With vdW-DF-cx, we obtain for 3R-niobium diselenide in R3m, rhombohedral a barrier to sliding of 1.80 meV/Å² and a barrier to sliding, at the harder gap if there are two of 1.80 meV/Å².